r²SCAN gives SrGa2O4 in C2, monoclinic an electronic permittivity behind the polarons of 3.18, a static permittivity behind the polarons of 11.8 and a saturation velocity by the textbook estimate of 1.05 10⁵ m/s.